Simulation summary

compound & space group & case & functional & result \\
\hline
orthorhombic Cr$_{3}$Ta$_{2}$Ge & Cmcm & - & r²SCAN+rVV10 & work of adhesion to sapphire(0001) by r2SCAN+rVV10 2.92 J/m² \\
tetragonal Zr$_{5}$Te$_{4}$ & I4/m & partner: sapphire(0001) & r²SCAN+rVV10 & work of adhesion to sapphire(0001) by r2SCAN+rVV10 0.91 J/m²; wetting ratio with sapphire(0001) by r2SCAN+rVV10 0.67; energy of the interface with sapphire(0001) by r2SCAN+rVV10 1.90 J/m² \\
CrB-type AlHf & - & partner: sapphire(0001) & r²SCAN+rVV10 & work of adhesion to sapphire(0001) by r2SCAN+rVV10 1.64 J/m² \\
tetragonal Ti$_{3}$P & I$\bar{4}$ & partner: sapphire(0001) & r²SCAN+rVV10 & work of adhesion to sapphire(0001) by r2SCAN+rVV10 1.90 J/m² \\